DFT results

r2SCAN predicts that the Fe-Zn compound FeZn3 (space group P63/mmc, No. 194) has a shear modulus μ of 47 GPa and an E of 124 GPa.
r2SCAN+rVV10 gives tantalum vanadium oxide (TaVO5) (space group P4/n, No. 85) a shear modulus μ of 59 GPa and an E of 135 GPa.
r2SCAN predicts that calcium tantalum nitride (Ca6Ta7N14) (space group R-3, No. 148) has a shear modulus μ of 141 GPa and an E of 344 GPa.
r2SCAN predicts that cobalt ruthenium boride (Co3RuB5) (space group I41/amd, No. 141) has a shear modulus μ of 121 GPa and an E of 323 GPa.
r2SCAN predicts that the Hf-Cu-Sn compound HfCuSn (space group P63mc, No. 186) has a shear modulus μ of 66 GPa and an E of 167 GPa.
r2SCAN+rVV10 gives cesium nickel telluride (Cs2NiTe2) (space group Cmmm, No. 65) a shear modulus μ of 12 GPa and an E of 31 GPa.
r2SCAN predicts that CaHf4TiCo4NiSb6 (space group P3m1, No. 156) has a shear modulus μ of 68 GPa and an E of 169 GPa.
r2SCAN gives InCl (indium(I) chloride) (space group Cmcm, No. 63) a shear modulus μ of 7 GPa and an E of 19 GPa.